{"formula": "Rh3Ga2Al", "sg": "P4/mmm", "xc": "r2SCAN meta-GGA", "D(E) averaged from about 0.2 eV below to about 0.2 eV above EF [states/eV per atom]": 0.354, "Voigt–Reuss–Hill shear modulus [GPa]": 85.64, "VRH Young's modulus [GPa]": 226.5, "elastic stiffness constant C11 [GPa]": 306.4, "elastic stiffness constant C12 [GPa]": 165.5, "elastic stiffness constant C13 [GPa]": 165.7}
{"formula": "Ca2ZnY", "sg": "P4mm", "xc": "DFT (PBEsol)", "D(E) averaged from about 0.2 eV below to about 0.2 eV above EF [states/eV per atom]": 1.184, "⟨vF⟩ [10⁵ m/s]": 1.826, "Voigt–Reuss–Hill shear modulus [GPa]": 18.04, "VRH Young's modulus [GPa]": 45.12, "elastic stiffness constant C11 [GPa]": 55.96, "elastic stiffness constant C12 [GPa]": 16.21}
{"formula": "Ge1 Pd4", "sg": "No. 10", "xc": "r²SCAN+SOC", "D(E) averaged from about 0.4 eV below to about 0.4 eV above EF [states/eV per atom]": 0.455}
{"formula": "La2 Pd1 Ru1", "sg": "No. 225", "xc": "r2SCAN meta-GGA", "cell volume per atom [Å³/atom]": 23.4}
{"formula": "ZnTaN2", "sg": "I41/amd", "case": "on the lattice of MgTaN2", "xc": "TM", "D(E) averaged from about 0.2 eV below to about 0.2 eV above EF [states/eV per atom]": 0.229}
{"formula": "Br2 Li4 N1 Na1", "sg": "No. 166", "xc": "DFT (PBEsol)", "electron band mass [m_e]": 0.31}
{"formula": "CsCdTlF4", "sg": "I4mm", "xc": "vdW-DF-cx", "remark": "without LO-TO splitting", "highest optical phonon frequency at Γ [1/cm]": 418}
{"formula": "Ga1 Mn1", "sg": "No. 63", "case": "+3.6% shear, axes [100] and [010]", "xc": "HSE06 hybrid DFT", "magnetic moment per atom [μ_B/atom]": 1.92}